DFT results

nitrogen substituting for silicon with added hydrogen close to the interface between Si$_4$O$_5$N$_2$ and Si(001), 2.1 Å deep in Si, measured from interface 1 / TASK (remark: one site in one model; one charge is only metastable; the defect moves or rebonds away from this site; its rebonding leaves an atom further out short of a bond; its depth differs with its charge; the same calculation in HSE06 missed its lab check) / trap energy E$_T$ − E$_V$ for the -1/-2 transition, referenced to the Si valence band: 1.24 eV
missing Si atom close to the SiO$_2$/Si(111) heterointerface, d = 0.7 Å into Si from interface 2, site coordinated by 1 O and 3 Si atoms / hybrid DFT (HSE06) (remark: one site in one model; one charge is only metastable; a nearby site is lower; a lower state of another sort isn't counted; the defect moves or rebonds away from this site; this method missed its lab check) / trap energy E$_T$ − E$_V$ for the +2/+1 transition, referenced to the Si valence band: -0.74 eV / separation of the Si conduction-band bottom from the +2/+1 charge-state transition level, E$_{CBM}$ − ε: 1.86 eV / thermodynamic charge-state transition energy (+2/+1) measured from the valence band top of amorphous SiO$_2$: 2.91 eV / separation between the amorphous SiO$_2$ conduction-band edge and the +2/+1 trap level, E$_C$ − E$_t$: 4.56 eV
a Si dangling bond (backed by two Si and one O) with added S near the interface of HfO2/SiO2 on Si(001), 0.6 Å into the Si from interface 1, the upper (001) face of Si against SiO2 / hybrid DFT (HSE06) (remark: one site in one model; one charge is only metastable; a lower structure may be missing; the passivant also bonds to other atoms; a nearby site is lower; a lower state of another sort isn't counted; its rebonding leaves an atom further out short of a bond; this method missed its lab check) / trap energy E$_T$ − E$_V$ for the +1/0 transition, referenced to the Si valence band: -0.31 eV
near-interface O vacancy complexed with 2 H atoms at HfO$_2$/Si(001), 6.5 Å into amorphous HfO$_2$ from interface 1, the upper Si(001) face against HfO$_2$ / TASK (remark: one site in one model; a metastable level in HSE06; the passivant doesn't stay bonded at the defect; an unsure charge correction; its depth differs with its charge; the same calculation in HSE06 missed its lab check) / trap energy E$_T$ − E$_V$ for the +4/+3 transition, referenced to the Si valence band: 0.49 eV
near-interface N vacancy complexed with 2 F atoms at Si$_2$N$_2$O/Si(001), 0.2 Å deep in Si, measured from interface 1 / HISS (remark: one site in one model; the same calculation in HSE06 missed its lab check) / trap energy E$_T$ − E$_V$ for the +3/+2 transition, referenced to the Si valence band: 0.02 eV / trap energy E$_T$ − E$_V$ for the +2/+1 transition, referenced to the Si valence band: 0.45 eV
a Si vacancy near the interface of Si3N4 on Si(111), 3.7 Å into the Si from interface 1, at a site bonded to 4 Si / hybrid DFT (HSE06) (remark: one site in one model; the defect moves or rebonds away from this site; this method missed its lab check) / trap energy E$_T$ − E$_V$ for the 0/-1 transition, referenced to the Si valence band: 0.92 eV / separation of the Si conduction-band bottom from the 0/-1 charge-state transition level, E$_{CBM}$ − ε: 0.21 eV / thermodynamic charge-state transition energy (0/-1) measured from the valence band top of amorphous Si$_3$N$_4$: 2.38 eV / separation between the amorphous Si$_3$N$_4$ conduction-band edge and the 0/-1 trap level, E$_C$ − E$_t$: 2.06 eV